Task: estimate the harmonic transition-state theory on r2SCAN+rVV10//rev-vdW-DF2 result for Al(C₂H₅)₃I* dissociation to Al(C₂H₅)₂I* + C₂H₅* on Al₃Ta(110)-Al (remark: the same calculation in rev-vdW-DF2 missed its lab check on barriers; the saddle is mainly another motion than the bond's breaking).
Answer: log10 of the rate constant of the forward reaction in s⁻¹ at 200 °C 7.7, log10 of the rate constant of the forward reaction in s⁻¹ at 300 °C 8.6, log10 of the rate constant of the forward reaction in s⁻¹ at 400 °C 9.2 and log10 of the backward rate constant in site⁻¹ s⁻¹ at 300 °C and unit coverages 2.6

Task: estimate the harmonic transition-state theory on r2SCAN+rVV10//rev-vdW-DF2 result for the elementary step RhCl(ads) → Rh(ads) + Cl(ads) on the Si-terminated (011) surface of MnP-type RhSi (axes b < a < c) (remark: the same calculation in rev-vdW-DF2 missed its lab check on barriers).
Answer: log10 of the rate constant of the forward reaction in s⁻¹ at 200 °C 8.9, log10 of the rate constant of the forward reaction in s⁻¹ at 300 °C 9.5, log10 of the rate constant of the forward reaction in s⁻¹ at 400 °C 10.0 and log10 of the backward rate constant in site⁻¹ s⁻¹ at 300 °C and unit coverages 10.2

Task: estimate the harmonic transition-state theory on r2SCAN+rVV10//rev-vdW-DF2 result for H atom transfer from adsorbed AlHCl₂ to the Al-terminated Al₃Ti(110) surface, leaving AlCl₂* (remark: the same calculation in rev-vdW-DF2 missed its lab check on barriers).
Answer: log10 of the rate constant of the forward reaction in s⁻¹ at 200 °C 9.3, log10 of the rate constant of the forward reaction in s⁻¹ at 300 °C 10.1, log10 of the rate constant of the forward reaction in s⁻¹ at 400 °C 10.6, log10 of the backward rate constant in site⁻¹ s⁻¹ at 300 °C and unit coverages 10.0 and log10 of the probability of reaction per surface impingement from the gas at 300 °C 0.0

Task: estimate the harmonic transition-state theory on optB88-vdW//rev-vdW-DF2 result for dissociation of adsorbed Mo(cyclo[CCHCHCHCHCH])(C₆H₆) into Mo(C₆H₆)* and cyclo[CCHCHCHCHCH]* on Mo(111) (remark: the same calculation in rev-vdW-DF2 missed its lab check on barriers).
Answer: log10 of the rate constant of the forward reaction in s⁻¹ at 200 °C 9.5, log10 of the rate constant of the forward reaction in s⁻¹ at 300 °C 10.0, log10 of the rate constant of the forward reaction in s⁻¹ at 400 °C 10.4 and log10 of the backward rate constant in site⁻¹ s⁻¹ at 300 °C and unit coverages 8.4

Q: What does harmonic transition-state theory on RPBE//rev-vdW-DF2 give for the loss of one H atom from adsorbed AlH₂I to the Al/Ni-terminated NiAl(110) surface, leaving AlHI* and H*?
A: The log10 of the rate constant of the forward reaction in s⁻¹ at 200 °C is 13.0, the log10 of the rate constant of the forward reaction in s⁻¹ at 300 °C is 13.1, the log10 of the rate constant of the forward reaction in s⁻¹ at 400 °C is 13.1, the log10 of the backward rate constant in site⁻¹ s⁻¹ at 300 °C and unit coverages is 10.2 and the log10 of the probability of reaction per surface impingement from the gas at 300 °C is 0.0.

Q: What does harmonic transition-state theory on RPBE//rev-vdW-DF2 give for the reaction NH₂* + O* → NH* + OH* on the Al/Sc-terminated Al₃Sc(111) surface?
A: The common logarithm of the rate constant of the forward reaction in s⁻¹ per site, at 200 °C and unit coverages is 2.7, the common logarithm of the rate constant of the forward reaction in s⁻¹ per site, at 300 °C and unit coverages is 4.5, the common logarithm of the rate constant of the forward reaction in s⁻¹ per site, at 400 °C and unit coverages is 5.8 and the log10 of the backward rate constant in site⁻¹ s⁻¹ at 300 °C and unit coverages is 9.1.

Q: What does harmonic transition-state theory on optB88-vdW//rev-vdW-DF2 give for the reaction Al(hfac)(CH3)* → Al(CH3)* + hfac* on Rh(111) (hfac: hexafluoroacetylacetonate) (remark: the same calculation in rev-vdW-DF2 missed its lab check on barriers)?
A: The log10 of the rate constant of the forward reaction in s⁻¹ at 200 °C is 0.1, the log10 of the rate constant of the forward reaction in s⁻¹ at 300 °C is 2.5, the log10 of the rate constant of the forward reaction in s⁻¹ at 400 °C is 4.2 and the log10 of the backward rate constant in site⁻¹ s⁻¹ at 300 °C and unit coverages is 11.9.

Q: What does harmonic transition-state theory on r2SCAN+rVV10//rev-vdW-DF2 give for the surface reaction CH₃CHCH₂_ads → CH₂CHCH₂_ads + H_ads on single-crystal Cu(111) (remark: the same calculation in rev-vdW-DF2 missed its lab check on barriers)?
A: The log10 of the rate constant of the forward reaction in s⁻¹ at 200 °C is 4.0, the log10 of the rate constant of the forward reaction in s⁻¹ at 300 °C is 5.4, the log10 of the rate constant of the forward reaction in s⁻¹ at 400 °C is 6.4, the log10 of the backward rate constant in site⁻¹ s⁻¹ at 300 °C and unit coverages is 6.4 and the log10 of the probability of reaction per surface impingement from the gas at 300 °C is -5.4.

Q: What does harmonic transition-state theory on RPBE//rev-vdW-DF2 give for the Hf(NH)Br₂*-to-Hf(HBr)NBr* step over the Hf/N-terminated HfN(100) facet (remark: the program warned about an electronic state; probably too high; only an estimate, as no saddle converged)?
A: The log10 of the rate constant of the forward reaction in s⁻¹ at 200 °C is -18.9, the log10 of the rate constant of the forward reaction in s⁻¹ at 300 °C is -13.1, the log10 of the rate constant of the forward reaction in s⁻¹ at 400 °C is -9.0 and the log10 of the reverse rate coefficient in s⁻¹ at 300 °C is 9.3.

Q: What does harmonic transition-state theory on optB88-vdW//rev-vdW-DF2 give for dissociation of adsorbed cyclo[C(CHC)CHCHCHCHCH] into cyclo[C(CHC)CHCCHCHCH]* and H* on Ru(10-11) (remark: the same calculation in rev-vdW-DF2 missed its lab check on barriers)?
A: The log10 of the rate constant of the forward reaction in s⁻¹ at 200 °C is 4.8, the log10 of the rate constant of the forward reaction in s⁻¹ at 300 °C is 6.3, the log10 of the rate constant of the forward reaction in s⁻¹ at 400 °C is 7.3 and the log10 of the backward rate constant in site⁻¹ s⁻¹ at 300 °C and unit coverages is 8.0.

Task: estimate the harmonic transition-state theory on r2SCAN+rVV10//rev-vdW-DF2 result for the reaction CH3NH* → CH3* + NH* on Ru/Si-terminated CsCl-type RuSi(110) (remark: the same calculation in rev-vdW-DF2 missed its lab check on barriers).
Answer: log10 of the rate constant of the forward reaction in s⁻¹ at 200 °C -4.5, log10 of the rate constant of the forward reaction in s⁻¹ at 300 °C -1.4, log10 of the rate constant of the forward reaction in s⁻¹ at 400 °C 0.8 and log10 of the backward rate constant in site⁻¹ s⁻¹ at 300 °C and unit coverages -3.7

Q: What does harmonic transition-state theory on rev-vdW-DF2 give for cyclo[C(CH₂)CCHCHCH]_ad + O_ad → cyclo[C(CH)CCHCHCH]_ad + OH_ad on the (111) surface of Pt (remark: this method missed its lab check on barriers)?
A: The common logarithm of the rate constant of the forward reaction in s⁻¹ per site, at 200 °C and unit coverages is -2.8, the common logarithm of the rate constant of the forward reaction in s⁻¹ per site, at 300 °C and unit coverages is 0.1, the common logarithm of the rate constant of the forward reaction in s⁻¹ per site, at 400 °C and unit coverages is 2.2 and the log10 of the backward rate constant in site⁻¹ s⁻¹ at 300 °C and unit coverages is 2.1.

Task: estimate the harmonic transition-state theory on RPBE//rev-vdW-DF2 result for the reaction Ir(CH2CHCH2)* → Ir* + CH2CHCH2* on Ir(211).
Answer: log10 of the rate constant of the forward reaction in s⁻¹ at 200 °C -0.1, log10 of the rate constant of the forward reaction in s⁻¹ at 300 °C 2.1, log10 of the rate constant of the forward reaction in s⁻¹ at 400 °C 3.7 and log10 of the backward rate constant in site⁻¹ s⁻¹ at 300 °C and unit coverages 1.0

Q: What does harmonic transition-state theory on rev-vdW-DF2 give for the loss of one O atom from adsorbed CO₂ to the N/Ti-terminated TiN(100) surface, leaving CO* and O* (remark: this method missed its lab check on barriers)?
A: The log10 of the rate constant of the forward reaction in s⁻¹ at 200 °C is 7.9, the log10 of the rate constant of the forward reaction in s⁻¹ at 300 °C is 9.1, the log10 of the rate constant of the forward reaction in s⁻¹ at 400 °C is 9.9, the log10 of the backward rate constant in site⁻¹ s⁻¹ at 300 °C and unit coverages is 8.3 and the log10 of the probability of reaction per surface impingement from the gas at 300 °C is -0.5.

Task: estimate the harmonic transition-state theory on RPBE//rev-vdW-DF2 result for the reaction CH2NH2* → CH2NH* + H* on Mo/Si-terminated tetragonal MoSi2(110).
Answer: log10 of the rate constant of the forward reaction in s⁻¹ at 200 °C 0.0, log10 of the rate constant of the forward reaction in s⁻¹ at 300 °C 2.1, log10 of the rate constant of the forward reaction in s⁻¹ at 400 °C 3.7 and log10 of the backward rate constant in site⁻¹ s⁻¹ at 300 °C and unit coverages -0.2

Q: What does harmonic transition-state theory on RPBE//rev-vdW-DF2 give for *CH₄ → *CH₃ + *H on theta-CuAl₂(001) (Al-terminated)?
A: The log10 of the rate constant of the forward reaction in s⁻¹ at 200 °C is -5.1, the log10 of the rate constant of the forward reaction in s⁻¹ at 300 °C is -2.4, the log10 of the rate constant of the forward reaction in s⁻¹ at 400 °C is -0.5, the log10 of the backward rate constant in site⁻¹ s⁻¹ at 300 °C and unit coverages is 1.7 and the log10 of the probability of reaction per surface impingement from the gas at 300 °C is -15.2.

Q: What does harmonic transition-state theory on rev-vdW-DF2 give for the surface reaction SiO(ads) → O(ads) + Si(ads) on Si-terminated t-WSi₂(112), t = tetragonal (remark: this method missed its lab check on barriers)?
A: The log10 of the rate constant of the forward reaction in s⁻¹ at 200 °C is 8.5, the log10 of the rate constant of the forward reaction in s⁻¹ at 300 °C is 9.2, the log10 of the rate constant of the forward reaction in s⁻¹ at 400 °C is 9.7 and the log10 of the probability of reaction per surface impingement from the gas at 300 °C is 0.0.

Q: What does harmonic transition-state theory on optB88-vdW//rev-vdW-DF2 give for the dissociation step MoO(HCl)(NH₂)Cl(ad) → MoO(NH₂)Cl(ad) + HCl(ad) on β-Mo₂N(001) with mixed Mo/N termination (remark: the same calculation in rev-vdW-DF2 missed its lab check on barriers)?
A: The log10 of the rate constant of the forward reaction in s⁻¹ at 200 °C is 9.9, the log10 of the rate constant of the forward reaction in s⁻¹ at 300 °C is 10.3, the log10 of the rate constant of the forward reaction in s⁻¹ at 400 °C is 10.7 and the log10 of the backward rate constant in site⁻¹ s⁻¹ at 300 °C and unit coverages is 7.7.

Task: estimate the harmonic transition-state theory on RPBE//rev-vdW-DF2 result for H atom transfer from adsorbed SiH₃CH₂CHCH₂ to the Si-terminated CoSi₂(111) surface, leaving SiH₂CH₂CHCH₂* (remark: the reactant is unbound in this method, so this means little).
Answer: log10 of the rate constant of the forward reaction in s⁻¹ at 200 °C 4.4, log10 of the rate constant of the forward reaction in s⁻¹ at 300 °C 5.7 and log10 of the rate constant of the forward reaction in s⁻¹ at 400 °C 6.6

Task: estimate the harmonic transition-state theory on RPBE//rev-vdW-DF2 result for the reaction AlH(EtCp)* → Al(EtCp)* + H* on Al-terminated RuAl(100).
Answer: log10 of the rate constant of the forward reaction in s⁻¹ at 200 °C 8.5, log10 of the rate constant of the forward reaction in s⁻¹ at 300 °C 9.4, log10 of the rate constant of the forward reaction in s⁻¹ at 400 °C 10.1 and log10 of the backward rate constant in site⁻¹ s⁻¹ at 300 °C and unit coverages 13.1

Task: estimate the harmonic transition-state theory on optB88-vdW//rev-vdW-DF2 result for the reaction SiF2N(CH3)2* → N(CH3)2* + SiF2* on Si-terminated C54-TiSi2(111) (remark: the same calculation in rev-vdW-DF2 missed its lab check on barriers).
Answer: log10 of the rate constant of the forward reaction in s⁻¹ at 200 °C 5.6, log10 of the rate constant of the forward reaction in s⁻¹ at 300 °C 7.1, log10 of the rate constant of the forward reaction in s⁻¹ at 400 °C 8.1 and log10 of the backward rate constant in site⁻¹ s⁻¹ at 300 °C and unit coverages 11.4

Task: estimate the harmonic transition-state theory on optB88-vdW//rev-vdW-DF2 result for Co(CO)* → Co* + CO* on the Co/Si-terminated CoSi(100) surface (remark: the same calculation in rev-vdW-DF2 missed its lab check on barriers; no saddle, as the path falls straight to the products).
Answer: log10 of the rate constant of the forward reaction in s⁻¹ at 200 °C 7.9, log10 of the rate constant of the forward reaction in s⁻¹ at 300 °C 8.6, log10 of the rate constant of the forward reaction in s⁻¹ at 400 °C 9.1 and log10 of the backward rate constant in site⁻¹ s⁻¹ at 300 °C and unit coverages 9.2

Q: What does harmonic transition-state theory on r2SCAN+rVV10//rev-vdW-DF2 give for the reaction IrH(PF3)3* → IrH(PF3)2* + PF3* on Al/Ir-terminated IrAl(110) (remark: the same calculation in rev-vdW-DF2 missed its lab check on barriers; the barrier may be too low, as DFT didn't follow the whole path)?
A: The log10 of the rate constant of the forward reaction in s⁻¹ at 200 °C is 2.1, the log10 of the rate constant of the forward reaction in s⁻¹ at 300 °C is 4.1, the log10 of the rate constant of the forward reaction in s⁻¹ at 400 °C is 5.5 and the log10 of the backward rate constant in site⁻¹ s⁻¹ at 300 °C and unit coverages is -3.7.

Q: What does harmonic transition-state theory on r2SCAN+rVV10//rev-vdW-DF2 give for the reaction H2* + I* → HI* + H* on Al-terminated γ-TiAl(110) (remark: the same calculation in rev-vdW-DF2 missed its lab check on barriers; probably too high; only an estimate, as no saddle converged; the slab's lower magnetic state isn't used)?
A: The common logarithm of the rate constant of the forward reaction in s⁻¹ per site, at 200 °C and unit coverages is -5.8, the common logarithm of the rate constant of the forward reaction in s⁻¹ per site, at 300 °C and unit coverages is -2.8, the common logarithm of the rate constant of the forward reaction in s⁻¹ per site, at 400 °C and unit coverages is -0.8 and the log10 of the backward rate constant in site⁻¹ s⁻¹ at 300 °C and unit coverages is 5.1.